DFT results

Calculations on V2TaCrNb2C6 (#5) with r2SCAN+SOC (remark: not the ground state) yield a magnetic moment per atom of 0.17 μB per atom.
With AM05, we obtain for MnOs2Al3 (#65) a magnetic moment per atom of 0.00 μB per atom.
Calculations on Sc3Co2Ga (#123) (uniaxially strained by -3.6% along [001], zero transverse strain) with WC yield a magnetic moment per atom of 0.12 μB per atom.
With DFT (r2SCAN), we obtain for Mn4Rh4Bi3Sb (#215) a magnetic moment per atom of 1.26 μB per atom.